Computed values

- cubic CdTe, Cd-site Pb, N↑ − N↓ equivalent to 1 μB at q = +1 and 0 μB at q = 0: DFT (r2SCAN) mass-weighted displacement ΔQ between the charge states (+1/0) 2.97 amu^½ Å, largest displacement of an atom between the charge states (+1/0) 0.09 Å
- the reaction O2* → 2 O* on Rh(211) precovered with 7.5 O per nm², 1.07 nm² cell: optB88-vdW//rev-vdW-DF2 (remark: the same calculation in rev-vdW-DF2 missed its lab check on clean surfaces' barriers; an adsorbed state may be short-lived; the layer rearranges into a higher form than its reference, and a lower one may exist; no saddle, as the path falls straight to the products) energy of the proposed path's top above the adsorbed reactant 0.05 eV
- an extra La atom in amorphous Al3O3N, charge +2, Fermi level at mid-gap, mean over cells' lowest sites: DD-PBE0 on r2SCAN geometries (remark: not checked against measurements; a learned potential made the glass; charge or spin leaves the guest in some cells; an electronic state is unsure) solution energy (against a free La atom) -5.45 eV
- HfZrO4 (P-1), interstitial Ta, an ordered alloy: hybrid DFT (HSE06) (remark: a lower state may be missing; this method missed its lab check) lowest stable charge -1 e
- hexagonal La2O3 (P-3m1), Ge on La's site next to Si on La's site, charge -1, spin 1/2, about C1 symmetry, nucleus: La with 7 O at 2.36 to 2.80 Å, 3.41 Å from the atom with the most spin: PBEsol on HSE06 geometries (remark: this charge is never the stable one) net spin on the atom (in its Voronoi cell) 0.036 electrons
- InGaZnO₄ quenched into the amorphous state at 270 K ps⁻¹, O atom (bonded to 1 In and 3 Zn; 2.68 Å from the defect) at an O vacancy with one H 2.7 Å away (charge -1; as H on metal; the missing O was bonded to 1 In, 1 Ga and 1 Zn; the metals nearest to the vacant site are In at 1.3 Å, Ga at 1.6 Å, Zn at 2.7 Å, In at 3.1 Å and Ga at 3.4 Å): DFT (r2SCAN) (remark: such values missed their lab check; a learned potential made the glass; metals trap two of the electrons, and in HSE06 such forms are almost never as stable as charge +1) quadrupole coupling C_Q of ¹⁷O -1.67 MHz, field-gradient asymmetry η 0.81
- gas-phase dissociative ionization e⁻ + BMe2(OPh) → BMe2 + OPh⁺ + 2 e⁻: r2SCAN-D4//ωB97X-D3(BJ) (remark: not checked against measurements) thermochemical threshold energy at 0 K 13.48 eV
- ligand redistribution Pt(CH₂CHCH₂)₂(g) + Si₂H₆(g) → PtH(CH₂CHCH₂)(g) + CH₂CHCH₂SiH₂SiH₃(g): PW6B95-D3(BJ)//ωB97X-D3(BJ) (remark: not checked against measurements; a lower saddle may exist) transition-state enthalpy at 298 K (relative to the separated reactants, singlet path, step 1 of 2) 19.4 kJ/mol
- HfHCpCl adsorbed on Hf/N-terminated HfN(100): rev-vdW-DF2 shortest bond from adsorbate Hf to surface N 2.21 Å, shortest bond from adsorbate Hf to surface Hf 3.15 Å, shortest bond from adsorbate C to surface Hf 2.81 Å, shortest bond from adsorbate Cl to surface Hf 2.63 Å, shortest bond from adsorbate H to surface Hf 2.01 Å, longest Hf-C bond length within the adsorbate 2.52 Å
- NH3 adsorbed on Mo(321) precovered with 10.8 F per nm², 1.11 nm² cell: rev-vdW-DF2 shortest bond from adsorbate N to surface Mo 2.36 Å, longest N-H bond length within the adsorbate 1.03 Å
- In-Zn-O in the amorphous phase (In:Zn at. ratio 5:1), O atom (bonded to 3 In and 1 Zn; to 3 In without the defect; 2.66 Å from the defect) at interstitial H (charge -1; as H on metal; nearest metals In at 1.8 Å, In at 1.9 Å, In at 3.0 Å, In at 3.5 Å and Zn at 3.6 Å): DFT (r2SCAN) (remark: not checked against measurements; a learned potential made the glass; usually not the lowest form at this charge; without the cell's charged background, about 0.2 eV higher per unit of positive charge; with the core hole its sign may differ) initial-state O 1s binding-energy shift (relative to its element's mean in the defect-free film) 0.40 eV, initial-state O 1s binding-energy shift (relative to the same atom without the defect) -0.04 eV
- aqueous cleavage of the Si-N bond of SiCl(OH)2-NHSiH3 (a cluster model of nitride with leftover Cl) by OH⁻ with N(CH3)4⁺, associative route in 1 M pre-associated etchant with 3 extra explicit solvent waters, an alternative to the lowest-lying route located: ωB97M-V/C-PCM//B3LYP-D4 (remark: this method missed its lab check; ωB97M-V's Si-N barriers are far below those from measured etch rates) Gibbs energy barrier at 25 °C (largest rise from the reactants or any minimum reached first) 75.1 kJ/mol
- Ga-Zn-O in the amorphous phase (Ga:Zn at. ratio 1:2), O atom (bonded to 1 Ga and 3 Zn at 1.81 to 2.21 Å), pristine structure from quench run 4: LAK on r2SCAN geometries (remark: such values missed their lab check; a learned potential made the glass) quadrupole coupling C_Q of ¹⁷O -3.24 MHz
- reaction Cu(hfac)(cod)* → Cu(CF3C(O)CC(CF3)O)(cod)* + H* on Al-terminated θ-CuAl2(001) precovered with 3.8 CH3 per nm², 1.83 nm² cell, cod: 1,5-cyclooctadiene, hfac: hexafluoroacetylacetonate: r2SCAN+rVV10//rev-vdW-DF2 (remark: the same calculation in rev-vdW-DF2 missed its lab check on clean surfaces' barriers; the surface itself rearranges; the search may have missed a lower arrangement of the layer; the clean surface was searched harder than the layer; the clean surface's value is doubtful; it binds differently on the clean surface) energy of the transition state less that on the clean surface, both relative to the gas 0.07 eV
- the aqueous cleavage of the In-O bond of In(OH)2(H2O)-OGa(OH)2(H2O) (a cluster model of an oxide of In, Ga, Zn or Sn, such as IGZO or ITO) by oxalic acid, 3 further explicit waters, etchant at 1 mol/L, a path on which the metal first binds the new group: ωB97M-V/SMD//B3LYP-D4 (remark: this method missed its lab check; the metal has fewer neighbors than in many solids, so may react far more easily than its film; the metal may hold too few waters; ωB97M-V's barriers on metals are below measured ones; forms with a further bridge, which can be much lower, were left out) Gibbs energy barrier at 25 °C (largest rise from the reactants or any minimum reached first) 59.0 kJ/mol, log10 of the Eyring rate per bond in s⁻¹ (25 °C, 1 mol/L of etchant) 2.5
- hydroxylated ZrO₂(1̄11) of the monoclinic phase, with 2.3 terminal and 2.3 bridging OH groups and 2.3 H₂O per nm², reaction O-H* + AlCl3 → O-AlCl2* + HCl (first ligand exchange), 1.33 nm² surface cell: HSE06-D3(BJ)//r2SCAN+rVV10 (remark: other bonds change too) computed gap of the thin slab with its surface states (at the transition state) 5.24 eV, computed gap of the thin slab with its surface states (after the step, with any gaseous product gone) 5.27 eV, highest occupied level of the slab (after the step, with any gaseous product gone, relative to vacuum) -7.77 eV, lowest unoccupied level of the slab (after the step, with any gaseous product gone, relative to vacuum) -2.50 eV
- diamond cubic Si, substitutional Bi dopant neighboring a substitutional Pt dopant, N↑ − N↓ equivalent to 0 μB at q = +1 and 1 μB at q = 0: DFT (r2SCAN) (remark: the spin is unsure; such energies were too low in their lab check) vertical photoionization energy (electron release from charge 0) 0.59 eV, vertical emission energy if radiative (hole capture at charge 0) 0.19 eV
- (101) surface of α-cristobalite SiO₂ with 4.9 Q³ silanols/nm², band of the O-H stretch of hydrogen-bonded OH bonded to Si (one mode per cell) at the reacting site before the step Al-O-H* + Hf(NMe2)4 → Al-O-Hf(NMe2)3* + HNMe2 (earlier: AlMe3 monomer binds at O-H and loses Me as CH4, then H2O replaces the grafted group's Me with OH, releasing CH4 (twice)), 1.6 nm² supercell: DFT-PBEsol mean length of the stretching bonds 1.014 Å
- aqueous-phase Si–Cl bond breaking by F⁻ attack on a Si(SiH₃)₃–Cl cluster representing silicon after halogen etching, 1 explicit waters beyond the reactants, c(etchant) = 1 mol/L, associative: ωB97M-V/SMD//B3LYP-D4 (remark: this method missed its lab check; the change with temperature is unreliable; rough, as its top isn't a saddle; with so few waters the barrier may be far off) Gibbs energy barrier at 80 °C (largest rise from the reactants or any minimum reached first) 30.1 kJ/mol, log10 of the Eyring rate per bond in s⁻¹ (80 °C, 1 mol/L of etchant) 8.4
- cubic Y₂O₃ (#206), Y-site Ti, lowest formation energy configuration for each q: DFT (r2SCAN) (remark: the supercell may bias an open shell's anisotropy; not checked against measurements) slope of the formation energy with tensile biaxial strain in the (001) plane (charge -1, Fermi level at the valence band top) 39 meV/%, slope of the formation energy with tensile strain under uniaxial stress along [110] (charge -1, Fermi level at the valence band top, minimum over orientations) 10 meV/%, slope of the formation energy with tensile strain under uniaxial stress along [110] (charge -1, Fermi level at the valence band top, maximum over orientations) 21 meV/%
- In-Ga-O in the amorphous phase (In:Ga at. ratio 1:1), In atom (neighbours O at 2.17, 2.17, 2.20, 2.21, 2.22 and 2.30 Å; nearest metal Ga at 3.09 Å), pristine structure from quench run 8: DFT (r2SCAN) (remark: not checked against measurements; a learned potential made the glass) initial-state In 1s binding-energy shift (relative to its element's mean in the defect-free film) -0.17 eV
- Zn₄SeS₃ (#215), S-site Bi, ordered alloy: DFT (r2SCAN) (remark: this charge state isn't settled) Bader charge of the Bi atom (defect charge +5) 1.26 e, Bader charge of the Bi atom (defect charge +2) 0.16 e, Bader charge of the Bi atom (defect charge +1) -0.10 e, Bader charge of the Bi atom (defect charge 0) -0.35 e, Bader charge of the Bi atom (defect charge -1) -0.58 e
- a Ga vacancy near the interface of Al2O3 on In0.5Ga0.5As(110), 9.1 Å into the In0.5Ga0.5As from interface 2, the lower (110) face of In0.5Ga0.5As against Al2O3, at a site bonded to 4 As: hybrid DFT (HSE06) (remark: one site in one model; the defect moves or rebonds away from this site) net spin moment (charge state +2) 1 μB, shortest distance across the vacancy, As-As (charge state +2) 2.47 Å, largest Hirshfeld spin of one atom, on In (charge state +2) 0.26 μB
- Si–N bond rupture upon H₃PO₄ attack on the silicon nitride model compound SiF₃-N(SiH₃)₂ in aqueous media, 2 additional explicit water molecules, 1 M etchant, associative mechanism: ωB97M-V/SMD//B3LYP-D4 (remark: this method missed its lab check; ωB97M-V's Si-N barriers are far below those from measured etch rates) Gibbs energy barrier at 25 °C (largest rise from the reactants or any minimum reached first) 37.0 kJ/mol, log10 of the Eyring rate per bond in s⁻¹ (25 °C, 1 mol/L of etchant) 6.3, log10 of the second-order Eyring rate constant per bond in L mol⁻¹ s⁻¹ (25 °C, dilute limit) 6.3
- SiH₃N(CH₃)₂* → SiH₂N(CH₃)₂* + H* on F-precovered, Si-terminated NbSi₂(101̄2) (16.3 F/nm²), 1.53 nm² surface supercell: harmonic transition-state theory on r2SCAN+rVV10//rev-vdW-DF2 (remark: the same calculation in rev-vdW-DF2 missed its lab check on clean surfaces' barriers; the layer has a lower arrangement that the search missed; the surface itself rearranges; the layer rearranges into a higher form than its reference, and a lower one may exist; may include a further rebuilding of the surface; may be too fast, as any rise to the separated fragments isn't counted) log10 of the reaction probability per collision from the gas (300 °C, if the layer doesn't block it) -7.0
- Ia-3 In₂O₃ with 4.8×10²⁰ Cl atoms/cm³ occupying 1.04% of the O positions, periodic array of neutral dopants, at the undoped r2SCAN lattice, site symmetry 1: DFT (r2SCAN) (remark: not checked against measurements) mean nearest-neighbor distance of Cl 2.519 Å, shortest nearest-neighbor distance of Cl 2.406 Å, longest nearest-neighbor distance of Cl 2.646 Å, displacement of Cl from the lattice site 0.32 Å, mean nearest-neighbor distance of the replaced atom in the undoped host 2.188 Å
- clean hexagonal 4H-SiC(112̄0), O atom (bonded to 3 Si of the surface) of adsorbed atomic O, adsorbed at a surface density of 0.93 × 10¹⁴ per cm²: PBEsol ΔSCF on r2SCAN+rVV10 geometries (remark: a bond of the surface opens) core-level O 1s binding energy (from the vacuum level of the adsorbate-free surface, calibrated to one measured line) 537.83 eV
- (0001) surface of ruthenium with every fcc hollow occupied by one hydrogen atom, N atom (in C11H24HfN3, which has no bond to the surface; bonded to 2 C and Hf; one of 2 alike) of reacted HfCp(NMe2)3 (turned into C11H24HfN3 (with H from the slab, with no bond to the surface)), adsorbed at a surface density of 0.99 × 10¹⁴ per cm²: PBEsol ΔSCF on r2SCAN+rVV10 geometries (remark: not checked against measurements; other products may be lower; the hole is probably overscreened in this small cell; a charge-transfer final state, so the main line may lie higher) core-level N 1s binding-energy shift (relative to N bonded to 2 C and Hf in gaseous HfCp(NMe2)3, a mean over 3 such atoms, after adding the adsorbate-free surface's work function) 1.23 eV
- amorphous multicomponent oxide with In, Ga and Zn cations in a mole ratio of 5:1:6, O atom (bonded to 3 In and 1 Zn at 2.05 to 2.37 Å), pristine structure from quench run 5: LAK on r2SCAN geometries (remark: such values missed their lab check; a learned potential made the glass) quadrupole coupling C_Q of ¹⁷O 2.03 MHz
- rock-salt MgO supercell with 1 of its 16 Mg atoms replaced by Be, (111) orientation, film under -1% biaxial strain, in Cm, with pseudocubic a ≤ b ≤ c: r2SCAN+rVV10 (remark: this method missed its lab check; r2SCAN+rVV10 missed a lab check of how strain shifts anatase's soft mode) soft-mode share of the ionic permittivity along a 0.10, soft-mode share of the ionic permittivity along b 0.10
- β-Si₃N₄ (0001) with surface densities of 6.0 nm⁻² for OH and 6.0 nm⁻² for NH, F atom (bonded to W; accepting 2 H bonds from O) of intact adsorbed WF6, adsorbed at a surface density of 0.67 × 10¹⁴ per cm²: r2SCAN ΔSCF on r2SCAN+rVV10 geometries (remark: its lab check passed, but had no case like this; the surface is metastable, as it has a lower form; a bond of the surface opens) core-level F 1s binding energy (from the vacuum level of the adsorbate-free surface, calibrated to one measured line) 690.31 eV
- Ga-Zn-O in the amorphous phase (Ga:Zn at. ratio 1:5), O atom (neighbours Zn at 1.87 Å (which has 3 O), Zn at 1.93 Å (4 O), Zn at 1.98 Å (4 O), Zn at 2.29 Å (4 O); 2.61 Å from the defect) at interstitial H (charge -1; as H on metal; nearest metals Zn at 1.7 Å, Zn at 1.7 Å, Ga at 2.9 Å, Zn at 3.2 Å and Zn at 3.2 Å): HSE06 ΔSCF on r2SCAN geometries (remark: not checked against measurements; a learned potential made the glass; usually not the lowest form at this charge; without the cell's charged background, about 0.2 eV higher per unit of positive charge) core-level O 1s binding-energy shift (relative to its element's mean in the defect-free film) -0.35 eV